With rev-vdW-DF2, we obtain for H2(ads) on CoSi2(111) with Si termination and a precoverage of 13.5 Si/nm² (1.12 nm² cell) a Bader net charge Q_ads of -0.01 e, a work function change upon adsorption, ΔΦ of -0.01 eV and a highest adsorbate normal-mode frequency (harmonic approximation) of 4259 cm^-1.
With B2GP-PLYP-D3(BJ)//ωB97X-D3(BJ), we obtain for the gas-phase dissociation SiMe(OEt)3 → SiMe(OEt)2 + OEt (remark: not checked against measurements; a structure keeps a stray imaginary mode) a bond cleavage energy at 0 K of 5.22 eV.
With RPBE//r2SCAN+rVV10, we obtain for the reaction O(surface) + 2 HF(g) → 2 F(surface) + H2O(g) on fluorinated rutile SnO2(110), with 4.7 terminal F and 4.7 bridging F per nm², after replacing 1.6 O per nm² by 2 F each (1.29 nm² cell) (remark: not checked against measurements; a rebuilt layer, which a real surface needn't reach; sensitive to the slab's thickness) an average reaction energy from zero to this coverage of 0.11 eV and a mean energy change of the reaction on going from 0.8 nm⁻² to this coverage of 0.41 eV.
With PBEsol on r2SCAN geometries, we obtain for Zn migration by the interstitial mechanism in MoSi2 (I4/mmm) (remark: not checked against measurements) a migration barrier within the (001) plane of 2.47 eV and a migration energy for three-dimensional diffusion of 3.36 eV.